Computed values

The (110) surface plane of LaPtAs (I4₁md) (film 4.5 angstroms in thickness) was studied in DFT (PBEsol), where its WF equals 3.47 eV.
Within r2SCAN+SOC, the (100) surface plane of GaAl₂PSb₂ (Imm2) (film 10.5 angstroms in thickness) (remark: doubtful: it includes the strain energy of another functional's geometry) is found to have a surface energy γ of 0.64 J/m².
Within DFT (PBEsol), a V(Sc)⁰ center in Mg₄ScZn₅ (P4/mmm) (supercell of 40 atoms) is found to have a density of states within about 0.4 eV of the Fermi energy of 0.385 states/eV per atom.
Within mBEEF, LaYbH₂O₄ (Pm) is found to have a V/N of 11.8 Å3/atom.
The (010) surface plane of Ni₃AgSn₃ (Cm) (film 4.1 angstroms in thickness) was studied in WC, where its WF equals 4.33 eV.
Mg₂TaPt₃ (P4/mmm) was studied in DFT (PBEsol), where its bulk modulus K equals 162 GPa.
A Cr(V) center in Sr₃HfV₂O₉ (P3̄m1) (1/4 substitution) was studied in r2SCAN meta-GGA (remark: doubtful), where its substitution energy equals 1.10 eV.
An In(Cd) center in MgCdZn₄S₆ (R3m) (1/4 substitution) was studied in DFT (PBEsol) (remark: doubtful: the moment doesn't fit the electron count, so bands are partly filled on this k-mesh), where its M_tot per cell equals 0.756 μB and its highest spin magnetic moment among all atomic sites equals 0.131 μB.
An ultrathin sheet of Ti₃VTe₈ (R3̄m) (layer number N = 1) was studied in PBEsol+DMFT, where its maximum dynamically screened moment of a d shell in the paramagnetic state equals 1.759 μB, its largest unscreened (instantaneous) d-shell local moment equals 2.418 μB and its QP mass enhancement equals 2.424.
A Sb(Co) center in dicobalt boride (I4/mcm) (1/16 substitution) was studied in PBEsol+DMFT, where its maximum dynamically screened moment of a d shell in the paramagnetic state equals 0.556 μB and its largest unscreened (instantaneous) d-shell local moment equals 1.526 μB.
Within DFT (PBEsol), Sb substituting for P in CaNi4AsP2 (P4/mmm) (1 in 8) is found to have a density of states within about 0.4 eV of the Fermi energy of 0.573 states/eV per atom.
Within r2SCAN meta-GGA, a V(S)⁰ center (site 3 of 4) in Y₂MnS₄ (Cmc2₁) (28-atom simulation cell, with respect to the elemental phases) (remark: not the ground state) is found to have a ΔE_f of 4.63 eV.